Zn5MnZr2Hf4 (space group Cm, #8) | HSE12 | electronic density of states near the Fermi level (within about 0.4 eV): 0.314 states/eV per atom
NbHf5B4 (space group P4/m, #83) | DFT-r2SCAN | electronic density of states near the Fermi level (within about 0.4 eV): 0.705 states/eV per atom | alloy formation enthalpy from the P4/mbm parent compounds Nb3B2 and Hf3B2: -11.05 meV atom⁻¹
Al2ZnMgIr4 (space group I4/mmm, #139) | OFR2 | electronic density of states near the Fermi level (within about 0.4 eV): 0.352 states/eV per atom | alloy formation enthalpy from the P4/mmm parent compounds Ir2ZnAl and Ir2MgAl: -5.383 meV atom⁻¹
Mo2WNbSe8 (space group Cm, #8), neutral H interstitial defect, cell size N_atoms = 24 | r²SCAN+rVV10 | electronic density of states near the Fermi level (within about 0.4 eV): 0.326 states/eV per atom